Simulation summary

formula & symmetry & system & functional & remark & result \\
\hline
polar Pca2₁ ZrO$_2$ with cation-site Sc and anion-site F fractions of 12.5% and 6.25% respectively & - & zero stress, one Zr$_{28}$Sc$_4$O$_{60}$F$_4$ special quasirandom structure (SQS) & hybrid DFT (HSE06) & not checked against measurements & bulk modulus (Voigt–Reuss–Hill average) 198 GPa; Hill-averaged shear modulus 103 GPa \\
a-InGaZnO (In:Ga:Zn = 5:1:3) & - & O atom (bonded to 2 In and 1 Ga; 2.68 Å from the defect) at an O vacancy holding one H (charge +1; as H on metal; the missing O was bonded to 3 In and 1 Ga; nearest metals Ga at 1.8 Å, In at 2.2 Å, In at 2.3 Å, In at 2.3 Å and In at 3.4 Å) & HSE06 on r²SCAN geometries & such values missed their lab check; a learned potential made the glass & ¹⁷O C_Q -4.07 MHz \\
clean tungsten (110) surface & - & reaction HfCp(NMe2)3 → C11H22HfN3* + H* (by C-H scission; HfCp(NMe2)3 = (cyclopentadienyl)tris(dimethylamido)hafnium) at a full inhibitor layer of methanesulfonic acid (bound by MeSO3H → CH3SO3* + ½ H2; 6.1 per nm²), 1.48 nm² of surface per supercell & rev-vdW-DF2//r²SCAN+rVV10 & not checked against measurements; a product has no bond to the surface, and might desorb; includes a rearrangement of the surface; the inhibitors move aside, over an unknown barrier & reaction energy to the adsorbed products, relative to the separated reactants -0.13 eV \\
Ir(111) surface with a 1/4 ML (2×2) oxygen overlayer in fcc hollow sites & - & I atom (in HfI3; bonded to Hf, and to Ir of the surface; one of 2 alike) of reacted HfI4 (split into HfI3 (on Ir and O) and I (on Ir)), adsorption density 0.98 nm⁻² & RPBE ΔSCF on r²SCAN+rVV10 geometries & its lab check passed, but had no case like this; other products may be lower & BE(I 3d5/2) relative to the Fermi edge with single-line experimental calibration 619.14 eV \\
monoclinic zirconium oxide & - & Rh dopant on a Zr site (RhZr), spin magnetic moments of 0 and 1 μB in charge states -1 and -2, respectively & DFT (r2SCAN) & one charge is never the lowest (negative U); the carrier changes its orbital on the way; such barriers missed their lab check, and real ones can be far lower & E$_b$ (Marcus), electron capture, q = -1 0.03 eV \\
gas-phase dissociative ionization e⁻ + SiF(OMe) → SiF⁺ + OCH3 + 2 e⁻ & - & - & PBE0-D3(BJ)//ωB97X-D3(BJ) & not checked against measurements & thermochemical onset at 0 K 12.25 eV \\
amorphous InGaZnO$_4$ (a-InGaZnO$_4$) & - & O atom (bonded to 2 In and 1 Ga; 3.80 Å from the defect) at an O vacancy holding two H (charge +2; as one H on metal and a hydroxyl; the missing O was bonded to 3 In and 1 Zn; nearest metals In at 1.8 Å, Zn at 2.0 Å, In at 2.4 Å, In at 2.6 Å and Ga at 3.5 Å) & DFT (r2SCAN) & such values missed their lab check; a learned potential made the glass; includes a lasting rearrangement of the glass & ¹⁷O C_Q 4.80 MHz; η$_Q$ 0.47 \\
Co at the Σ19(331)[1$\bar{1}$0] STGB in fcc Cu & - & solute in place of a boundary-plane Cu atom, 1 per 1.11 nm² & DFT (r2SCAN) & this method missed its lab check & E$_{seg}$ vs. substitutional solute in bulk Cu (E$_{seg}$ < 0: segregation favored) 0.07 eV \\
Ru(0001)-(2×2) with 0.25 ML of O in hcp sites & - & O atom (bonded to O, and to 2 Ru of the surface) of intact adsorbed O3, adsorption density 0.99 nm⁻² & PBEsol ΔSCF on r²SCAN+rVV10 geometries & at best metastable, as a reacted form is lower & BE(O 1s) relative to the Fermi edge with single-line experimental calibration 531.43 eV \\
triclinic Ge$_4$Se$_3$S & P$\bar{1}$, #2 & Cr interstitial (Cr$_{\mathrm{i}}$), ordered alloy, at the chemical-potential limit that minimizes the defect formation energy, μ_Cr = -1.76 eV referenced to the element & r²SCAN+rVV10 with HSE06 band edges & a lower state may be missing; not checked against measurements & formation energy at the VBM for charge state +3 1.46 eV; formation energy at the VBM for charge state +2 1.53 eV; formation energy at the VBM for charge state +1 2.04 eV; formation energy at the VBM for charge state 0 3.12 eV; midgap formation energy 2.77 eV \\
monoclinic HfO2 & P21/c & C on O's site next to C on O's site, charge +1, spin 1/2, on the O site with 3 Hf at a mean 2.08 Å and the O site with 3 Hf at a mean 2.08 Å, about C1 symmetry & r²SCAN on HSE06 geometries & - & total carbon spin population 0.52 electrons; total hafnium spin population 0.30 electrons; total oxygen spin population 0.18 electrons \\
Si$_3$H$_8$ on the Ni/Si-terminated NiSi(010) surface (b < a < c setting) & - & - & detailed balance with unit sticking on rev-vdW-DF2 & this method missed its lab check on binding energies; an adsorbate has partly split; some starts fell apart, so it may be short-lived & base-10 logarithm of the desorption rate constant in s⁻¹ at 200 °C 1.1; base-10 logarithm of the desorption rate constant in s⁻¹ at 300 °C 4.1; base-10 logarithm of the desorption rate constant in s⁻¹ at 400 °C 6.1 \\
atomic Cl on F/Si(111) with a single F bonded to each top Si atom & - & 0.87/nm² coverage & r²SCAN+rVV10 & an idealized termination; a bond of the surface opens & d$_{min}$(Cl_ads-Si_surf) 2.06 Å \\
pyridine adsorbed on α-cristobalite SiO2(101) with 4.9 F per nm² & - & coverage 0.61 per nm², intact & ωB97M-V//r²SCAN+rVV10 & not checked against measurements & adsorption energy E$_{ads}$ (negative = exothermic) -0.62 eV \\
Mo(HBr)(NH$_2$) on Mo/N-terminated β-Mo$_2$N(001) & - & - & RPBE//rev-vdW-DF2 & the same calculation in rev-vdW-DF2 missed its lab check & formation energy ΔE$_f$ with respect to solid molybdenum and gaseous HBr, NH$_3$ and H$_2$ 0.81 eV \\
4-layer stack of BN in Ab Bc Ca Ac stacking & - & registry given bottom first, anions in caps & r²SCAN+rVV10 & not checked against measurements & K-point valence band edge referenced to the upper vacuum level -5.850 eV; proportion of the valence-band-edge state localised in layer 1 from the bottom 100 %; proportion of the valence-band-edge state localised in layer 2 from the bottom 0.00 %; proportion of the valence-band-edge state localised in layer 3 from the bottom 0.00 %; proportion of the valence-band-edge state localised in layer 4 from the bottom 0.00 %; conduction band minimum at M relative to the top vacuum level -1.179 eV \\